DFT results

[WC] β-UCdO4, +2.4% [001] uniaxial strain: calculated direct gap E_g,dir = 2.071 eV